Calculated properties

r²SCAN run on Ni4As (I4/m) finished: worst-axis ρ0λ = 7.98 ×10⁻¹⁶ Ω m²
r²SCAN run on orthorhombic Ba₈IrPdPt₂ (Cmmm, #65) finished: worst-axis ρ0λ = 62.2 ×10⁻¹⁶ Ω m²
r²SCAN run on monoclinic Nb₃V₂W₂ (C2/m, #12) finished: worst-axis ρ0λ = 10.0 ×10⁻¹⁶ Ω m²
r²SCAN run on tetragonal Ca₂CoZnN (P4/mmm, #123) finished: worst-axis ρ0λ = 18.9 ×10⁻¹⁶ Ω m²
r²SCAN run on monoclinic Ca₃Ge₃Si (C2/m, #12) finished: worst-axis ρ0λ = 57.6 ×10⁻¹⁶ Ω m²
r²SCAN run on orthorhombic Y₂Rh₂Sb (Immm, #71) finished: worst-axis ρ0λ = 42.1 ×10⁻¹⁶ Ω m²
r²SCAN run on monoclinic Ca₃NiAu (C2/m, #12) finished: worst-axis ρ0λ = 31.5 ×10⁻¹⁶ Ω m²
r²SCAN run on hexagonal Ca₂Zn₃Al₆ (P6̄2m, #189) finished: worst-axis ρ0λ = 28.9 ×10⁻¹⁶ Ω m²
r²SCAN run on tetragonal YFe₂Al₂B (P4/mmm, #123) finished: worst-axis ρ0λ = 24.4 ×10⁻¹⁶ Ω m²
r²SCAN run on orthorhombic Pd₃AuSn (Cmcm, #63) finished: worst-axis ρ0λ = 18.7 ×10⁻¹⁶ Ω m²
r²SCAN run on orthorhombic Sr₃Pd₆As₄P₂ (Immm, #71) finished: worst-axis ρ0λ = 49.5 ×10⁻¹⁶ Ω m²
r²SCAN run on tetragonal Ca₂Pd₃AgGe₄ (P4̄m2, #115) finished: worst-axis ρ0λ = 26.1 ×10⁻¹⁶ Ω m²
r²SCAN run on orthorhombic V₂FeGe (Ama2, #40) finished: worst-axis ρ0λ = 36.7 ×10⁻¹⁶ Ω m²
r²SCAN run on tetragonal Sr₂Ag₇In (P4̄m2, #115) finished: worst-axis ρ0λ = 17.9 ×10⁻¹⁶ Ω m²
r²SCAN run on tetragonal VNiPt₂ (I4/mmm, #139) finished: worst-axis ρ0λ = 14.9 ×10⁻¹⁶ Ω m²
r²SCAN run on rhombohedral Fe₆Ga (R3̄m, #166) finished: worst-axis ρ0λ = 12.5 ×10⁻¹⁶ Ω m², spin polarization of the current = 82 %
r²SCAN run on tetragonal La₃AgN₃ (P4/mmm, #123) finished: worst-axis ρ0λ = 44.8 ×10⁻¹⁶ Ω m²
r²SCAN run on orthorhombic La₃Ag₃Au (Imm2, #44) finished: worst-axis ρ0λ = 23.6 ×10⁻¹⁶ Ω m², spin polarization of the current = -22 %
r²SCAN run on orthorhombic Cu₂PtS₄ (Imma, #74) finished: worst-axis ρ0λ = 49.7 ×10⁻¹⁶ Ω m²
r²SCAN run on orthorhombic Ca₅Ga₆ (Cmmm, #65) finished: worst-axis ρ0λ = 52.7 ×10⁻¹⁶ Ω m²
r²SCAN run on orthorhombic Ba₂Ge₃ (Cmcm, #63) finished: worst-axis ρ0λ = 145 ×10⁻¹⁶ Ω m²
r²SCAN run on orthorhombic CaZn₆ (Pnma, #62) finished: worst-axis ρ0λ = 34.0 ×10⁻¹⁶ Ω m²
r2SCAN+rVV10 run on orthorhombic Sr₄InBi₈ (Pmm2, #25) finished: worst-axis ρ0λ = 112 ×10⁻¹⁶ Ω m²
r²SCAN run on Cu2Zn5Ga12 (C2/m) finished: worst-axis ρ0λ = 17.2 ×10⁻¹⁶ Ω m²